{"formula": "Sc6WO12 (scandium tungsten oxide)", "sg": "R-3, #148", "xc": "r²SCAN", "calculated Eg^dir [eV]": 3.02}